Within MACE-MPA-0 (machine-learned potential), a neutral vacancy on the Ga sublattice in Pd<sub>4</sub>GaAl<sub>3</sub> (R3, #146) (32-atom cell, from the pure elements) is found to have a formation energy of 1.89 eV.
Within PET-MAD-S 1.6 (machine-learned potential), a neutral B interstitial in Hf4CuGa (P4/mcc) (24-atom cell, from the pure elements) is found to have a formation energy of 0.30 eV.
Within DFT-r2SCAN, a neutral vacancy on the Ag sublattice (site 2 of 2) in MgAg<sub>6</sub>Bi (P-6m2, #187) (24-atom cell, from the pure elements) is found to have a formation energy of 0.39 eV.
A neutral vacancy on the Mo sublattice in LiYMo<sub>3</sub>O<sub>8</sub> (P3m1, #156) (26-atom cell, from the pure elements) was studied in SCAN (remark: doubtful: it includes the strain energy of another functional's geometry), where its formation energy equals 4.36 eV.
Within DFT-r2SCAN, the neutral Ar interstitial in RbGeF<sub>2</sub>Cl (P2<sub>1</sub>/m, #11) (40-atom cell, from the pure elements) is found to have a formation energy of 0.70 eV.
Within DFT-r2SCAN, a neutral vacancy on the Y sublattice (12-fold site) in Y<sub>2</sub>Ge (P31m, #157) (27-atom cell, Y-rich) is found to have a formation energy of 1.48 eV.
Within DFT-HSE06, a neutral As antisite on the In site (site 5 of 5) in In<sub>5</sub>GaP<sub>4</sub>As<sub>2</sub> (P3m1, #156) (36-atom cell, from the pure elements) (remark: doubtful: it includes the strain energy of another functional's geometry) is found to have a formation energy of 2.30 eV.
Within SevenNet-l3i5 (machine-learned potential), a neutral Fe vacancy in Zr2FeSi2 (C2/m) (30-atom cell, from the pure elements) is found to have a formation energy of 1.61 eV.